Computed values

Within PBEsol, interstitial-site O at the 64° asymmetric boundary joining (8 -9 1 12) and (3 2 -5 -18) grain surfaces in Ru (hcp) (site ranked 64 of 159 from the most stable by a learned potential, 0.8 solute atoms per nm²) (remark: not checked against measurements) is found to have an energy of segregation from the most favorable bulk Ru site (negative for exothermic segregation) of -1.49 eV.